First-principles data

Q: What does HSE06 give for a Ti atom occupying a Si lattice site complexed with the F interstitial in 4H-silicon carbide (No. 186) (4H polytype, charge 0, spin 1/2, on the quasi-cubic site of Si, about Cs symmetry, nucleus: C with 4 Si at 1.88 to 1.90 Å, 5.05 Å from the atom with the most spin) (remark: this charge is never the stable one)?
A: The principal ¹³C hyperfine value (smallest in size) is 10.6 MHz, the principal ¹³C hyperfine value (middle in size) is 10.7 MHz, the principal ¹³C hyperfine value (largest in size) is 13.2 MHz and the core-polarization part of the isotropic ¹³C hyperfine coupling is -0.62 MHz.

Q: What does HSE06 give for Ir on C's site in C (Fd-3m) (charge 0, spin 1/2, about C3v symmetry, nucleus: C with 4 C at 1.52 to 1.55 Å, 4.01 Å from the atom with the most spin, mean of 3 alike)?
A: The principal ¹³C hyperfine value (smallest in size) is 14.1 MHz, the principal ¹³C hyperfine value (middle in size) is 14.3 MHz, the principal ¹³C hyperfine value (largest in size) is 18.5 MHz and the core-polarization part of the isotropic ¹³C hyperfine coupling is -1.10 MHz.